| Formula | Symmetry | Case | Theory | Remark | Result |
|---|---|---|---|---|---|
| Sc2Ge2Te5 | P-3m1 | Hf substituting for Sc, 1 in 8 | rev-vdW-DF2 | doubtful | net spin magnetic moment per cell 0.369 μ_B; maximum spin magnetic moment on a single atom 0.079 μ_B |
| GaAlO3 | R32 | substitutional germanium on the gallium site, doped with 12.5% germanium | PBEsol | - | net spin magnetic moment per cell 0.925 μ_B; maximum spin magnetic moment on a single atom 0.309 μ_B |
| Mg4SeTe3 | P-4m2 | As substituting for Se, 1 in 4 | r2SCAN | - | net spin magnetic moment per cell 1 μ_B; maximum spin magnetic moment on a single atom 0.328 μ_B |
| C15 ScCo2 | - | neutral cobalt-site vacancy, 24 atoms per supercell | PBE | doubtful | net spin magnetic moment per cell 13.78 μ_B |
| BaTiTe2H2 | Pmm2 | neutral H vacancy (1-fold site), under +0.75% of biaxial strain in the (100) plane (on the ordered crystal's own axes), 24-atom cell | PBE | - | net spin magnetic moment per cell 1.001 μ_B; maximum spin magnetic moment on a single atom 0.637 μ_B |
| spinel cadmium gallium oxide | - | neutral cadmium on the gallium site, 28 atoms per supercell | PBEsol | doubtful | net spin magnetic moment per cell 0.350 μ_B; maximum spin magnetic moment on a single atom 0.074 μ_B |
| zinc chromite (ZnCr2O4) | I41/amd | neutral chromium-site vacancy, 28 atoms per supercell | PBE | - | net spin magnetic moment per cell 2.003 μ_B; maximum spin magnetic moment on a single atom 2.712 μ_B |
| Mg2AlNbO6 | R3 | substitutional iron on the magnesium site (site 2 of 2), 1 out of 8 | PBE | - | net spin magnetic moment per cell 4 μ_B; maximum spin magnetic moment on a single atom 3.539 μ_B |
| 2H-tungsten(IV) selenide | P63/mmc | neutral tungsten-site vacancy, 24 atoms per supercell | B3LYP | doubtful: the moment doesn't fit the electron count, so bands are partly filled on this k-mesh | net spin magnetic moment per cell 1.5 μ_B; maximum spin magnetic moment on a single atom 0.170 μ_B |
| ordered HfGe0.5Si0.5O4 | I-4 | substitutional niobium on the hafnium site (site 1 of 2), 1 out of 4 | HSE06@PBE | doubtful | net spin magnetic moment per cell 1 μ_B |
| ordered WSe0.25Te1.75 | Pm | substitutional iron on the tungsten site (site 1 of 4), 1 out of 8 | optB88-vdW | - | net spin magnetic moment per cell 2 μ_B; maximum spin magnetic moment on a single atom 2.018 μ_B |
| ordered In0.75Al0.25P0.75Sb0.25 | R3m | neutral antimony-site vacancy, 32 atoms per supercell | PBEsol | doubtful | net spin magnetic moment per cell 0.494 μ_B; maximum spin magnetic moment on a single atom 0.050 μ_B |
| boron monophosphide (BP) | R3m | substitutional carbon on the phosphorus site, 1 out of 25 | LDA | doubtful | net spin magnetic moment per cell 0.338 μ_B; maximum spin magnetic moment on a single atom 0.010 μ_B |
| C | - | As substituting for C in a sheet, 1 in 32 | PBE | - | net spin magnetic moment per cell 1 μ_B; maximum spin magnetic moment on a single atom 0.060 μ_B |
| LuScTi2O7 | C2 | substitutional vanadium on the titanium site, doped with 16.7% vanadium | PBEsol | - | net spin magnetic moment per cell 0.999 μ_B; maximum spin magnetic moment on a single atom 0.832 μ_B |
| RuIrCo | P3m1 | neutral Ru vacancy, 27-atom cell | r2SCAN | doubtful | net spin magnetic moment per cell 17.98 μ_B |
| Y3TlZnP4 | P-43m | substitutional lead on the thallium site, 1 out of 4 | HSEsol | doubtful | net spin magnetic moment per cell 1 μ_B |
| CsP4F13 | I-4 | neutral fluorine-site vacancy (site 3 of 4), 36 atoms per supercell | LDA | doubtful | net spin magnetic moment per cell 0.333 μ_B; maximum spin magnetic moment on a single atom 0.082 μ_B |
| InAlO3 | R32 | substitutional tungsten on the indium site, 1 out of 8 | vdW-DF-cx | - | net spin magnetic moment per cell 2.926 μ_B; maximum spin magnetic moment on a single atom 2.000 μ_B |
| InGaTe2 | P-6m2 | neutral Ga vacancy, 32-atom cell | PBE+D3(BJ) | doubtful | net spin magnetic moment per cell 0.159 μ_B; maximum spin magnetic moment on a single atom 0.009 μ_B |
| ordered W0.5Mo0.5Se1.5Te0.5 | P3m1 | substitutional niobium on the tungsten site, 1 out of 4 | PBE0 | doubtful | net spin magnetic moment per cell 0.500 μ_B; maximum spin magnetic moment on a single atom 0.102 μ_B |
| ordered W0.5Mo0.5S0.25Se1.75 | Cm | substitutional vanadium on the molybdenum site (site 2 of 2), doped with 25% vanadium | PBE+D3(BJ) | doubtful: the moment doesn't fit the electron count, so bands are partly filled on this k-mesh | net spin magnetic moment per cell 0.688 μ_B; maximum spin magnetic moment on a single atom 0.242 μ_B |
| α2-Ti3Ga | - | neutral gallium-site vacancy, 24 atoms per supercell | LDA | doubtful | net spin magnetic moment per cell 0.000 μ_B; maximum spin magnetic moment on a single atom 0.001 μ_B |
| Cs6ZnSnS6 | Cm | substitutional chlorine on the sulfur site (site 2 of 4), 1 out of 12 | PBEsol | - | net spin magnetic moment per cell 0.999 μ_B; maximum spin magnetic moment on a single atom 0.239 μ_B |
| ScGa3Al2N6 | Cm | C substituting for N (next to 2 Ga and 2 Sc), 5.56% C | r2SCAN | - | net spin magnetic moment per cell 0.999 μ_B; maximum spin magnetic moment on a single atom 0.390 μ_B |
| potassium tantalum oxide (KTaO3) | P4/mmm | neutral tantalum-site vacancy, (001)-oriented, in-plane biaxial strain of -1%, supercell size 30 atoms | r2SCAN | - | net spin magnetic moment per cell 5 μ_B; maximum spin magnetic moment on a single atom 0.696 μ_B |
| Bi3Te2Se | P3m1 | substitutional chlorine on the selenium site (site 1 of 2), 1 out of 6 | PBE+D3(BJ) | doubtful | net spin magnetic moment per cell 0.311 μ_B; maximum spin magnetic moment on a single atom 0.037 μ_B |
| GeSi2N4 | Cc | neutral nitrogen-site vacancy (site 2 of 4), 28 atoms per supercell | r2SCAN | - | net spin magnetic moment per cell 1 μ_B; maximum spin magnetic moment on a single atom 0.252 μ_B |
| LiNbO3-type manganese(II) titanate | - | substitutional silver on the manganese site, 1 out of 8 | LDA | - | net spin magnetic moment per cell 4 μ_B; maximum spin magnetic moment on a single atom 4.452 μ_B |
| Mg2PBr | R3m | substitutional silicon on the phosphorus site, 1 out of 7 | PBE | - | net spin magnetic moment per cell 1 μ_B; maximum spin magnetic moment on a single atom 0.156 μ_B |
| manganese sulphate (MnSO4) | Cmcm | neutral manganese-site vacancy, 36 atoms per supercell | PBEsol | - | net spin magnetic moment per cell 23 μ_B; maximum spin magnetic moment on a single atom 4.334 μ_B |
| cubic SrTiO3 | Pm-3m | neutral Sr vacancy, 35-atom cell | PBEsol | doubtful | net spin magnetic moment per cell 1.959 μ_B |